{"formula": "unsupported (001) nanosheet comprising 6 cationic layers of t-HfO2 (P42/nmc)", "case": "indexed on a 3.6 × 3.6 × 5.2 Å cell, with 2 H2O taken up on each face per 25 Å² cell", "xc": "r²SCAN+rVV10", "remark": "this method missed its lab check; the film left that phase as it relaxed, and what it became depends on the search", "mean H2O uptake energy per molecule, relative to the adsorbate-free film (negative if downhill) [eV]": -1.697}
{"formula": "vacuum-separated ZrO2 (011) slab containing 8 cation planes and constructed from the non-centrosymmetric orthorhombic structure (space group Pca2_1)", "case": "polar axis c, with 4 H2O taken up on each face per 38 Å² cell", "xc": "LDA on r²SCAN+rVV10 geometries", "remark": "the same calculation in r2SCAN+rVV10 missed its lab check; includes the effect of the field from its faces' net charge; rough, as the bare film leaves this phase", "mean H2O uptake energy per molecule, relative to the adsorbate-free film (negative if downhill) [eV]": -1.342}